Computed values

PBEsol gives KRhSe2 (space group R-3m) (remark: without LO-TO splitting) a top zone-centre optical mode of 235 cm⁻¹.
PBEsol gives Ge4SSeTe2 (space group R-3m) (remark: without LO-TO splitting) a top zone-centre optical mode of 210 cm⁻¹.
SevenNet-0 (machine-learned potential) gives Zr3W2AlC2 (space group P3m1) (remark: without LO-TO splitting) a top zone-centre optical mode of 657 cm⁻¹.
PBEsol predicts that CdRuF6 (space group R-3) (remark: without LO-TO splitting) has a top zone-centre optical mode of 605 cm⁻¹.
PBEsol gives FeIrRhGe (space group F-43m) (remark: without LO-TO splitting) a top zone-centre optical mode of 216 cm⁻¹.
r2SCAN+D3(BJ)-ATM gives RbGaH4 (space group F-43m) (+1% (111) biaxial strain) (remark: without LO-TO splitting) a top zone-centre optical mode of 1873 cm⁻¹.
PBEsol predicts that Ca4N2ClI (space group R-3m) (-1.2% (11-20) biaxial strain) (remark: without LO-TO splitting) has a top zone-centre optical mode of 491 cm⁻¹.
SevenNet-l3i5 (machine-learned potential) predicts that Ti4MoIr3 (space group P4/mmm) (remark: without LO-TO splitting) has a top zone-centre optical mode of 260 cm⁻¹.
r²SCAN predicts that Sr2PdZn (space group R3m) (remark: without LO-TO splitting) has a top zone-centre optical mode of 184 cm⁻¹.
PET-MAD-S 1.6 (machine-learned potential) predicts that In2AlGaTe4 (space group C2) (remark: doubtful: it relaxed to a cell whose proportions differ from the given one's by over 8%; without LO-TO splitting) has a top zone-centre optical mode of 323 cm⁻¹.
PBEsol gives CdLaSn (space group P63/mmc) (remark: without LO-TO splitting) a top zone-centre optical mode of 165 cm⁻¹.
PBEsol+U predicts that ScLiO2 (space group P63/mmc) (remark: without LO-TO splitting) has a top zone-centre optical mode of 915 cm⁻¹.
PBEsol gives Pb4SiGe3 (space group P3m1) (remark: without LO-TO splitting) a top zone-centre optical mode of 322 cm⁻¹.
EAM (force field) predicts that Au3AgCu2 (space group P4/mmm) (remark: without LO-TO splitting) has a top zone-centre optical mode of 193 cm⁻¹.
HSE12s predicts that LaLu2Cu (space group P4mm) (remark: without LO-TO splitting) has a top zone-centre optical mode of 124 cm⁻¹.
SevenNet-0 (machine-learned potential) predicts that MoNi2Al (space group P63/mmc) (remark: without LO-TO splitting) has a top zone-centre optical mode of 365 cm⁻¹.